Simulation summary

rhombohedral tungsten hexachloride (WCl6) in R-3, #148 / r²SCAN+D3(BJ) (remark: doubtful) / directionally averaged hole effective mass (harmonic mean) 3.084 m0
rhombohedral Nb2Ba3O8 in R-3m, #166, in the Sr3Nb2O8 lattice / GGA-PBEsol / directionally averaged hole effective mass (harmonic mean) 1.249 m0
tetragonal cadmium cyanamide (CdCN2) in I-42d, #122 / r²SCAN / directionally averaged hole effective mass (harmonic mean) 1.699 m0
GaAl4As4Sb in Imm2, +1.5% biaxial strain in the (001) plane, other dimensions held / r²SCAN / directionally averaged hole effective mass (harmonic mean) 0.234 m0 / E_strained − E_unstrained 5.204 meV/atom / average in-plane stress (tensile positive) 2.276 GPa
Ba3As2S8 in P-3m1, -0.75% biaxial strain in the (0001) plane / BLYP / directionally averaged hole effective mass (harmonic mean) 0.747 m0
tetragonal HfKCs2OF5 in I4mm, #107 / r²SCAN (remark: doubtful: two programs disagree under PBEsol) / directionally averaged hole effective mass (harmonic mean) 3.505 m0
trigonal ZnCd5SSe5 in P3m1, #156, ε_biax = -1% in the (0001) plane / GGA-PBEsol / directionally averaged hole effective mass (harmonic mean) 0.176 m0 / E_strained − E_unstrained 1.580 meV/atom / average in-plane stress (tensile positive) -0.863 GPa
orthorhombic PbTlIBr2 in Cmc2_1, #36, in the CsPbIBr2 lattice / GGA-PBEsol / directionally averaged hole effective mass (harmonic mean) 0.926 m0
monoclinic Zr2HfS3Se3 in Cm, #8, +1.6% equibiaxial strain in (001), other strain components zero / HLE16 / directionally averaged hole effective mass (harmonic mean) 1.052 m0
trigonal ordered Mg0.5Cd0.5S in P3m1, #156, ε_biax = +1% in the (10-10) plane / MS1 / directionally averaged hole effective mass (harmonic mean) 0.605 m0 / E_strained − E_unstrained 1.107 meV/atom / average in-plane stress (tensile positive) 0.873 GPa
CsAlAsH in P3m1, +2.4% biaxial strain in the (0001) plane / r²SCAN / directionally averaged hole effective mass (harmonic mean) 1.278 m0 / E_strained − E_unstrained 7.722 meV/atom / average in-plane stress (tensile positive) 2.018 GPa
rhombohedral AlScYLaO6 in R3, #146, -1% uniaxial strain parallel to [11-20] / r²SCAN+rVV10 (remark: doubtful) / directionally averaged hole effective mass (harmonic mean) 1.825 m0